Simulation summary

At the r²SCAN ΔSCF on r²SCAN+rVV10 geometries level, an O atom (in CO; bonded to C) of reacted RuCpEt(CO)2 (split into C8H10ORu (on Ru) and CO (on Ru)) on clean (0001) surface of ruthenium (coverage 0.99 per nm²) (remark: its lab check passed, but had no case like this; other products may be lower) shows an O 1s BE (vs. EF, one-point calibration to experiment) of 530.22 eV.

According to optB88-vdW//r²SCAN+rVV10, the reaction Mo(NtBu)2(NMe2)2 → MoC12H30N4* (in which the surface's N-Si bond parts; Mo(NtBu)2(NMe2)2 = bis(tert-butylimido)bis(dimethylamido)molybdenum) on amorphous Si3N4 with 4.3 NH2 and 4.3 NH per nm² (2.33 nm² cell) (remark: not checked against measurements; its edge-sharing tetrahedra may be unusually reactive; one patch of a glass that a learned potential made; other bonds change too; the slab has a lower form) has an energy of the adsorbed products relative to the separated reactants, with surface annealing of -1.93 eV.

At the HISS level, nitrogen substituting for oxygen in amorphous indium zinc oxide with In:Zn = 2:1 (at an O site originally bonded to Zn at 1.90 Å, In at 2.05 Å, In at 2.08 Å) (remark: a learned potential made the glass; not checked against measurements, and a related check on crystals missed; one site in one model; includes a lasting rearrangement of the glass) shows a (+/−) thermodynamic transition level below the conduction band edge of 0.79 eV and a (+/−) thermodynamic transition level above the valence band edge of 2.04 eV.

At the PBE0-D3(BJ) level, the gas-phase reaction InH2(SiH3) → InH(SiH3) + H shows an initial-state In-H bond length for the ligand that is lost of 1.731 angstrom, a total Mayer-Wiberg bond order to the leaving ligand of 0.93, a relaxed force constant of the cleaved bond, before cleavage of 184 N/m, a Q_Bader(L), L = leaving ligand, reactant geometry of -0.37 e and an electronic dissociation energy with fragments kept at their geometries in the reactant of 295 kJ/mol.

According to r²SCAN ΔSCF on r²SCAN+rVV10 geometries, a Br atom (in Br3Ti; bonded to Ti) of reacted TiBr4 (split into Br3Ti (on Si) and Br (on Si)) on bare Si(100) slab with p(2×2) dimer buckling (coverage 0.85 per nm²) (remark: not checked against measurements; other products may be lower) has a Br 3d5/2 XPS shift due to initial-state effects, relative to Ti-bound Br in TiBr4 vapor of -0.23 eV.

At the transition-state theory on r²SCAN+rVV10 level, the reaction O-H* + AlCl3 → O-AlCl2* + HCl (first ligand exchange) on α-cristobalite SiO2(101) with 4.9 Q3 silanols (single Si-OH) per nm² (1.63 nm² cell) (remark: this method missed its lab check on barriers; a lower path may exist) shows a base-10 logarithm of the rate constant (s⁻¹) at 100 °C, with the adsorbed state as the initial state of 3.9, a base-10 logarithm of the rate constant (s⁻¹) at 200 °C, with the adsorbed state as the initial state of 5.6, a base-10 logarithm of the rate constant (s⁻¹) at 300 °C, with the adsorbed state as the initial state of 6.7 and a base-10 logarithm of the rate constant (s⁻¹) at 400 °C, with the adsorbed state as the initial state of 7.5.

At the r²SCAN level, S substituting for Si at the metastable form of the coincidence interface of Si-terminated NiSi2(111) with O-terminated α-quartz SiO2(0001) (substituting for Si 2.2 Å from the interface plane, one solute atom per 0.88 nm², matched at 7:4 surface cells, rotated by 19.1°, SiO2 strained by 2.4% and 2.4%) (remark: not checked against measurements; an idealized interface, with no sites tried inside the SiO2; the partner has distorted; the clean interface may be only metastable; the two sides sheared, so it depends on the coverage) shows a ΔE_seg from a substitutional site in bulk NiSi2 (negative = attractive) of -1.37 eV.

At the ωB97M-V//ωB97X-D3(BJ) level, gaseous SeO2Br2 (name: dibromodioxoselenium) (remark: not checked against measurements) shows a vertical ionization energy of 11.63 eV, a vertical electron affinity of 2.52 eV and an electron affinity (adiabatic) of 3.80 eV.

At the rev-vdW-DF2 level, the band of the rock of CH3 bonded to N (the 2nd highest in wavenumber of 3 such; 3 modes per cell) at the reacting site after the step Si-H* + Hf(NMe2)4 → Si-Hf(NMe2)3* + HNMe2 on Si0.5Ge0.5(100)-(2×1) with the single dangling bond of every dimer atom passivated by H (1.2 nm² cell) (remark: one random arrangement of the alloy; the product may have lower forms) shows a harmonic vibrational frequency (intensity-weighted average) of 1112 cm-1.

At the r²SCAN on HSE06 geometries level, the O–vacancy complex (O(C)–V(Si)) in 4H-SiC (4H polytype, charge -1, spin 1/2, on the hexagonal site of C and the quasi-cubic site of Si, about C1 symmetry, nucleus: C with 3 Si at 1.83 to 1.84 Å, with the most spin) (remark: in a test radical the isotropic part was over 25% off the all-electron value) shows a carbon-13 contact hyperfine coupling of 160 MHz and a ¹³C anisotropic hyperfine parameter b (A∥ = a + 2b) of 58.1 MHz.

According to r²SCAN+rVV10, Hf(NMe2)4 adsorbed on bare NiSi(010), in the setting Pnma, whose b is the shortest axis (coverage 0.44 per nm², intact) (remark: partly dissociated, with a bond stretched by over 18%; the thin slab distorts; the surface is metastable, as it has a lower form) has a surface deformation energy of 0.25 eV, an adsorbate contribution to the deformation energy of 3.46 eV, an interaction energy of the deformed adsorbate and surface of -7.44 eV and an Ec^nl contribution to E_ads of -1.16 eV.

At the r²SCAN+rVV10 level, polar Pca2₁ HfO2 containing Y on 6.25% of cation sites together with compensating O-site vacancies on 1.56% of O sites (stress-free, one quasi-random Hf30Y2O63 cell, uniform polarization reversal through the tetragonal structure) (remark: this method missed its lab check; the tetragonal structure is distorted; real films switch at far lower fields) shows an Ec (intrinsic, max. path slope, forward) of 16.4 MV/cm and a backward-switching intrinsic Ec, from the steepest gradient of the energy–polarization path of 12.7 MV/cm.

At the ωB97M-V/SMD//B3LYP-D4 level, the aqueous cleavage of the Si-N bond of SiH(NH2)2-NHSiH3 (a cluster model of hydrogen-rich nitride or polysilazane) by water (3 further explicit waters, in pure water, associative path) (remark: this method missed its lab check) shows a ΔE(IM3, adduct) relative to separated reactants of -50.4 kJ/mol, an electronic energy of the fourth saddle point (Si–N dissociation step) relative to the separated-reactant asymptote of -37.1 kJ/mol and a ΔE_elec of the product complex vs. separated reactants of -99.3 kJ/mol.

According to rev-vdW-DF2, the surface dissociation step CH2CHCHC* + * → CHCHCHC* + H* on N/Ti-terminated TiN(100) (remark: this method missed its lab check) has an activation barrier relative to the adsorbed reactant of 1.26 eV.

At the B3LYP-D4/C-PCM with no outer waters level, [Ti(C3H6NO2)(OH)3(H2O)] dissolved in water (distorted octahedral, singlet, ligand bound by 1 amine N and 1 carboxyl O; ligand, in any protonation state: L-alaninate) shows a d(Ti–O_carboxyl) of 2.022 angstrom, a Ti–N(amine) bond length of 2.233 angstrom, a min. bond length (Ti-OH) of 1.836 angstrom, a maximum Ti–OH bond distance of 1.853 angstrom and a d(Ti–OH2) of 2.302 angstrom.

At the r²SCAN level, (Mg, Nb)-codoped w-GaN with Mg on 16.7% and Nb on 8.33% of cation sites (stress-free, one quasi-random Ga36Mg8Nb4N48 cell, single domain) (remark: the same calculation in r2SCAN+rVV10 missed its lab check) shows a piezo coefficient d33 of 4.5 pm/V, a piezo coefficient d31 of -1.9 pm/V, a piezo coefficient d15 of -2.9 pm/V and a d33,f of a substrate-clamped film along the c axis of 3.27 pm/V.

At the r²SCAN ΔSCF on r²SCAN+rVV10 geometries level, an O atom (bonded to C, and to 3 Mo of the surface) of intact adsorbed acetone on clean (110) surface of molybdenum (coverage 0.89 per nm²) (remark: not checked against measurements) shows a core-level O 1s binding-energy shift (relative to O bonded to C in gaseous acetone, after adding the adsorbate-free surface's work function) of -1.35 eV, an initial-state part of the O 1s shift (relative to O bonded to C in gaseous acetone, after adding the adsorbate-free surface's work function) of 2.73 eV and a final-state (screening) part of the O 1s shift (relative to O bonded to C in gaseous acetone, after adding the adsorbate-free surface's work function) of -4.08 eV.

According to r²SCAN, the C–Ge complex (C(N)–Ge(Al)) in wurtzite AlN (P63mc) (in its lowest form at each charge) (remark: not checked against measurements) has a (+/0) thermodynamic transition level above the valence band edge of 0.46 eV, a pressure dependence of the (+1/0) level above EV, d(ET − EV)/dP of -1 meV/GPa and a rate of change with pressure of EC − ET for the (+1/0) level of 43 meV/GPa.

According to r²SCAN, a free-standing 0.44 nm diameter [001] nanowire of PtSi (Pnma) (6 atoms per repeat, as Pt3Si3) (remark: partly reconstructed from the ideal cut) has an average relaxation-induced bond strain with respect to the ideal as-cut geometry of -5.3 % and a greatest width of the nanowire between atomic centres of 3.8 angstrom.

According to r²SCAN, an O atom (bonded to 1 In and 2 Ga; 2.69 Å from the defect) at an O vacancy holding two H (charge 0; as two H on metals; the missing O was bonded to 2 In, 1 Ga and 1 Zn; nearest metals Ga at 1.7 Å, Zn at 2.1 Å, In at 2.5 Å, In at 2.8 Å and Ga at 2.9 Å) in a-InGaZnO4 at a low density of 5.53 g/cm³ (remark: not checked against measurements; a learned potential made the glass; with the core hole its sign may differ) has an initial-state ΔBE(O 1s) vs. the O mean in the defect-free film of 0.62 eV and a change in the atom's initial-state O 1s binding energy on introducing the defect of 0.14 eV.

According to rev-vdW-DF2, the formation of surface-bound Al(Me-amd) and N(CH3)2 species from adsorbed Al(N(CH3)2)(Me-amd) on the Al/Sc-terminated Al3Sc(111) facet (Me-amd: N,N'-dimethylacetamidinate) (remark: this method puts whole depositions too far uphill) has a reaction energy relative to isolated adsorbed species, without coadsorbate interactions of 0.61 eV.

According to RPBE, the Al adatom on the Os2Al3-type Ru2Al3(110) surface with mixed Al/Ru termination (ideal cut) (remark: the same calculation in r2SCAN missed its lab check on pure metals' adatoms; a lower path may exist; this ideal face wouldn't be stable in equilibrium; uses lower magnetic states in which it wasn't relaxed) has a migration energy perpendicular to [-110] of 2.23 eV.

At the ωB97M-V//ωB97X-D3(BJ) level, gaseous Ta(NH2)3 (name: triamidotantalum) (remark: more diffuse functions might bind the anion more; the ion is at best metastable) shows a Ta 5d character of the excess-electron orbital in the relaxed anion of 86 %, a H 1s character of the excess-electron orbital in the relaxed anion of 6 %, a Ta 6s character of the excess-electron orbital in the relaxed anion of 5 % and a r_rms of the extra electron's orbital in the relaxed anion of 1.5 angstrom.

According to harmonic transition-state theory on optB88-vdW//rev-vdW-DF2, the reaction SiI3OC(CH3)(CHC(CH3)(O))* → SiI2OC(CH3)(CHC(CH3)(O))* + I* on Co/Si-terminated CoSi(100) (remark: the same calculation in rev-vdW-DF2 missed its lab check on barriers) has a log10 of the reaction probability per incident gas molecule at 300 °C of 0.0.

According to ωB97X-D3(BJ), gaseous PHF2 (name: difluorophosphine) has a P partial atomic charge (Hirshfeld) of 0.31 e, a H partial atomic charge (Hirshfeld) of -0.02 e and a Hirshfeld charge on each F atom of -0.14 e.

At the ωB97M-V//PBE0-D3(BJ) level, the gas-phase reaction GaF3(AsH3) → GaF3 + AsH3 (remark: this method missed its lab check) shows a bond dissociation enthalpy at 298 K of 67.3 kJ/mol, a ΔGr at 298 K and 1 bar of 28 kJ/mol, a ΔGr at 500 K and 1 bar of 0.0 kJ/mol and a ΔGr at 700 K and 1 bar of -28 kJ/mol.

According to PBE0-D3(BJ), the gas-phase reaction Ir(allyl)(chd) → Ir(chd) + allyl (chd: 1,3-cyclohexadiene) (remark: not checked against measurements) has a bond dissociation enthalpy at 298 K of 397.0 kJ/mol and a ΔS of reaction at T = 298 K and p = 1 bar of 193 J/(mol K).

At the ωB97M-V//ωB97X-D3(BJ) level, gaseous SiBr3I (name: tribromoiodosilane) shows a vertical ionization energy of 9.93 eV and an adiabatic ionization potential of 9.66 eV.

At the PBEsol + transition-state theory with r²SCAN vibrations level, Zr4Al3 (P6/mmm) (0.2 at.% excess Al) (remark: the same calculation in r2SCAN missed its lab check on diffusion in compounds; leaves out a mechanism that could be faster; a lower path may exist) shows a diffusion activation energy Q of Al in the c direction at 300 °C (net atomic transport, not tracer) of 4.26 eV, a log₁₀ of the c-axis Al diffusivity for net mass transport (not the tracer diffusivity) in cm²/s at 100 °C of -57.7, a log₁₀ of the c-axis Al diffusivity for net mass transport (not the tracer diffusivity) in cm²/s at 300 °C of -37.7 and a log₁₀ of the c-axis Al diffusivity for net mass transport (not the tracer diffusivity) in cm²/s at 400 °C of -32.1.

At the r²SCAN+rVV10 level, (Li, Zr)-codoped w-GaN with Li on 12.5% and Zr on 25% of cation sites (stress-free, one quasi-random Ga30Zr12Li6N48 cell) shows a volumetric mass density of 5.499 g/cm3, an effective IR-active phonon frequency for E ⊥ c of 519 cm-1 and an effective frequency of polar phonons polarised along c of 372 cm-1.

At the ωB97M-V//ωB97X-D3(BJ) level, gaseous Ge(CF3)⁻ (triplet, anion of: (trifluoromethyl)germanium) (remark: the singlet is spin-contaminated, so the true gap is probably about twice this) shows a singlet–triplet electronic energy gap (ES − ET) of 0.23 eV.

According to r²SCAN+rVV10, one Mo atom on suspended single-layer 1H-WSe2 with two adjacent Se2 double vacancies, each an empty column (remark: this method missed its lab check) has a maximum binding energy over all sites, relative to the free atom (positive = bound) of 4.64 eV, a relative energy of the permeation transition state (reference: isolated atom) of -3.42 eV, an energy change on moving one Mo atom from the bulk to its most stable site of 1.36 eV, an energy change on moving one Mo atom from the bulk to the transition state for crossing the sheet of 2.57 eV, an energy relative to an adatom on the pristine sheet at its deepest site of -3.91 eV and an energy relative to an adatom on the pristine sheet at the transition state for passing through of -2.69 eV.